DFT results

compound	symmetry	system	method	result
tetragonal Hf3Mn2Pd	P4/mmm	+1% biaxial strain in the (110) plane	SCAN+rVV10	calculated energy gap 0.00 eV
trigonal Ti3W3Al2C4	P3m1	-	r2SCAN	formation enthalpy -0.59 eV atom⁻¹
Ta7Co	Im-3m	-	HSE06	calculated energy gap 0.00 eV
rhombohedral LiAg2SbCl6	R3	-	PBEsol	formation enthalpy -0.90 eV atom⁻¹